Task: estimate the HSE06-D3(BJ)//r2SCAN+rVV10 result for the reaction HfH3* + F* → Hf vacancy + HfH3F(g) at a top Hf atom (originally bonded to 5 F and 1 O) on non-crystalline HfO2 with 6.7 F atoms per square nanometre (periodic surface cell, 1.19 nm² in area) (remark: not checked against measurements; one patch of a glass that a learned potential made; the surface is metastable, as it has a lower form).
Answer: desorption energy of the etch product 4.78 eV